First-principles data

Ge₂N₈Si₃Zr (R-3m, No. 166) / revPBE / formation energy from the elements: -0.40 eV atom⁻¹
Al₃RhRu₂ (P-3m1, No. 164) / PBE / formation energy from the elements: -0.82 eV atom⁻¹